Simulation summary

crystal & symmetry & functional & remark & enthalpy of mixing ΔH_mix from the Fm-3m end members LaP and YP [meV per atom] \\
\hline
La3YP4 & Pm-3m & HSE06 & doubtful: it includes the strain energy of another functional's geometry & 37.27 \\